β-CSi, substitutional tantalum on the silicon site (TaSi), defect charge +1, concentration 1e20 cm⁻³, carrier-phonon scattering not included
functional: HSE06 (partly with r2SCAN force constants) + T-matrix and Boltzmann transport
remark: the same calculation in r2SCAN missed its lab check on dopants that give free carriers; the defect's scattering is probably a little low; from a small supercell, whose images affect the defect strongly
lattice thermal conductivity κL at 300 K including only the force-constant perturbation of the defect: 341 W m⁻¹ K⁻¹